Computed values

Compound  Case  Theory  Remark  Reaction energy from the separated reactants to the adsorbed products [eV]
Si(110) surface with each topmost Si atom capped by one hydrogen atom  reaction SnCl4 → SnCl3* + Cl* (opening one of the surface's Si-Si bonds), surface cell area 1.25 nm²  optB88-vdW//r2SCAN+rVV10  not checked against measurements  0.23